DFT results

Compound, Case, Theory, Remark, Segregation energy from the same sort of site in bulk NiAl (negative if bound) (most stable site) [eV]
NiAl (CsCl structure) Σ3 (111)[11̄0] STGB containing interstitial C, solute coverage 1.76 atoms/nm², DFT-PBEsol, not checked against measurements, -1.21